{"formula": "orthorhombic Y3Mg2Cu3Tl intermetallic", "sg": "Amm2", "xc": "DFT-r2SCAN", "volume [Å^3/atom]": 21}
{"formula": "monoclinic lanthanum titanium tantalum oxide LaTiTaO6", "sg": "C2/c", "xc": "DFT-PBE", "volume [Å^3/atom]": 14}